Computed values

clean Co(0001) surface, C atom (in CO; bonded to O, and to 3 Co of the surface) of reacted Mo(CO)6 (split into C5MoO5 (on Co) and CO (on Co)), coverage 1.19 per nm² by RPBE ΔSCF on r2SCAN+rVV10 geometries (remark: its lab check passed, but had no case like this; other products may be lower) → C 1s binding energy (referenced to the Fermi level, calibrated to one measured line) 285.12 eV
hydroxyl-covered monoclinic HfO2(-111) with OH densities of 2.3 nm⁻² (terminal) and 2.3 nm⁻² (bridging), C atom (bonded to 2 O and C, and to O of the surface) of intact adsorbed CF3COOH, coverage 0.76 per nm² by r2SCAN ΔSCF on r2SCAN+rVV10 geometries (remark: its lab check passed, but had no case like this; at best metastable, as a reacted form is lower; a bond of the surface opens) → C 1s core ionization energy (relative to the vacuum level of the surface with no adsorbate, calibrated using one experimental peak) 294.50 eV
bare Cu(111), C atom (bonded to 3 H and C) of intact adsorbed EtOH, coverage 1.14 per nm² by RPBE ΔSCF on r2SCAN+rVV10 geometries (remark: the hole is probably overscreened in this small cell) → C 1s binding energy (referenced to the Fermi level, calibrated to one measured line) 285.15 eV
bare TiN(100), C atom (in C2H6N; bonded to 3 H and N; one of 2 alike) of the adsorbed product of the step SiMe3(NMe2) → SiMe3* + NMe2*, coverage 0.86 per nm² by r2SCAN ΔSCF on r2SCAN+rVV10 geometries (remark: its lab check passed, but had no case like this; the product may have lower forms; the hole is probably overscreened in this small cell) → C 1s binding energy (referenced to the Fermi level, calibrated to one measured line) 286.27 eV
amorphous SiO2 with 4.1 OH groups/nm², C atom (in C4H12N, which has no bond to the surface; bonded to N and 3 C) of reacted tBuNH2 (turned into C4H12N (with H from the slab, with no bond to the surface)), coverage 0.69 per nm² by HSE06 ΔSCF on r2SCAN+rVV10 geometries (remark: its lab check passed, but had no case like this; one small patch, and a learned potential made the glass; the surface is metastable, as it has a lower form; other products may be lower) → C 1s core ionization energy (relative to the vacuum level of the surface with no adsorbate, calibrated using one experimental peak) 292.58 eV
silicon (100) surface in the 2×1 reconstruction with one hydrogen atom bonded to each dimer atom, C atom (in C4H9O; bonded to 3 H and C) of reacted butanal (turned into C4H9O (with H from the slab, on Si)), coverage 0.85 per nm² by HSE06 ΔSCF on r2SCAN+rVV10 geometries (remark: other products may be lower) → C 1s core ionization energy (relative to the vacuum level of the surface with no adsorbate, calibrated using one experimental peak) 289.46 eV
bare α-Al2O3(0001), C atom (bonded to H, 2 C and Mg; C-C 1.41 to 1.42 Å, C-Mg 2.46 Å; one of 2 alike) of intact adsorbed MgCp2, coverage 0.73 per nm² by PBEsol ΔSCF on r2SCAN+rVV10 geometries (remark: its lab check passed, but had no case like this; partly dissociated, with a bond stretched by over 18%) → C 1s core ionization energy (relative to the vacuum level of the surface with no adsorbate, calibrated using one experimental peak) 289.41 eV
β-Si3N4(0001) with 6.0 NH2 and 6.0 NH per nm², C atom (in C9H17N2Zr; bonded to H, 2 C and Zr; one of 5 alike) of the adsorbed product of the step N-H* + ZrCp(NMe2)3 → N-Zr(C5H5)(NMe2)2* + HNMe2, coverage 0.67 per nm² by r2SCAN ΔSCF on r2SCAN+rVV10 geometries (remark: its lab check passed, but had no case like this; the product may have lower forms) → C 1s core ionization energy (relative to the vacuum level of the surface with no adsorbate, calibrated using one experimental peak) 288.95 eV